Calculated properties

Formula	Symmetry	Case	Theory	D(E) averaged from about 0.2 eV below to about 0.2 eV above E_F [states/eV per atom]	Degree of spin polarisation around E_F [%]	Largest single-site spin moment (m_max) [μ_B]
orthorhombic RuFeCSe	Pmn2_1	in the RuFeCS lattice	PBEsol	0.648	-11.51	0.593